Calculated properties

According to DD-PBE0 on HSE06 geometries, a Hf monovacancy complexed with a W-for-Hf substitution in ordered Hf0.5Zr0.5O2 (#7) (polar orthorhombic phase, Hf and Zr in alternate (001) planes, charge -3, spin 1/2, about C1 symmetry, nucleus: W with 7 O at 1.82 to 2.32 Å, part of the defect and with the most spin) (remark: transition-metal guests' couplings missed their lab check; the orbital term is left out, and may be large; the isotropic part lacks core polarization) has an anisotropic ¹⁸³W hyperfine coupling constant b (A∥ = a + 2b) of 32.8 MHz.